At the transition-state theory on HSE06-D3(BJ)//r²SCAN+rVV10 with a CCSD(T) cluster correction level, the reaction N-H* + GaMe3 → N-GaMe2* + CH4 (first ligand exchange) on Si(100)-(2×1):NH2,H (1 NH2 + 1 H per dimer, all NH2 on one side of the row) (slab area 1.18 nm² per cell) (remark: r2SCAN+rVV10 missed its lab check on barriers) shows a log10(k/s⁻¹) from the adsorbed state at 300 °C of 2.1 and a log10(k/s⁻¹) from the adsorbed state at 400 °C of 3.9. According to transition-state theory on HSE06-D3(BJ)//r²SCAN+rVV10, the reaction O-MoCl4* + BH3 → O-MoHCl3* + BH2Cl (ligand swap with a co-reactant; following O-H* + MoCl5 → O-MoCl4* + HCl; the grafted Mo is bonded to one O of the surface) on α-cristobalite SiO2(101) with 4.9 single silanols per nm² (1.63 nm² cell) (remark: not checked against measurements; the products lie above the transition state) has a log10(k/s⁻¹) from the adsorbed state at 100 °C of 5.7, a log10(k/s⁻¹) from the adsorbed state at 200 °C of 7.4, a log10(k/s⁻¹) from the adsorbed state at 300 °C of 8.5 and a log10(k/s⁻¹) from the adsorbed state at 400 °C of 9.3.